| compound | space group | system | functional | remark | ¹⁷O A-tensor eigenvalue of smallest magnitude [MHz] | ¹⁷O HFC principal value A$_{ii}$ (second largest in magnitude) [MHz] | oxygen-17 hyperfine interaction tensor eigenvalue farthest from zero [MHz] | core spin-polarisation contribution to A$_{iso}$(¹⁷O) [MHz] |
|---|---|---|---|---|---|---|---|---|
| HfO2 | Pca21 | Sr on Hf's site next to a vacancy of O, charge +1, spin 1/2, on the O site with 3 Hf at a mean 2.10 Å, about C1 symmetry, nucleus: O with 3 Hf at 2.07 to 2.81 Å, 1 O at 2.19 Å and 1 Sr at 2.67 Å, with the most spin | DFT-HSE06 | this charge is never the stable one; the electron may be partly the host's own | 28.5 | 30.0 | -216 | 70.3 |